Computed values

compound, case, method, remark, "core-level Ru 3d5/2 binding energy (from the Fermi level, calibrated to one measured line) [eV]", core-level Ru 3d5/2 binding-energy shift (relative to the substrate's own line) [eV], initial-state part of the Ru 3d5/2 shift (relative to the substrate's own line) [eV], final-state (screening) part of the Ru 3d5/2 shift (relative to the substrate's own line) [eV]
bare Ru(0001) slab, "surface Ru atom (bonded to H and 9 Ru, and to Si of the adsorbate; 0.1 Å above the adsorbate-free surface's top heavy atom; one of 2 alike) beside reacted SiH2(NMe2)2 (split into C4H13N2Si (on Ru) and H (on Ru)), at a coverage of 0.99/nm²", r²SCAN ΔSCF on r²SCAN+rVV10 geometries, "its lab check passed, but had no case like this; other products may be lower", 279.62, -0.37, -0.41, 0.04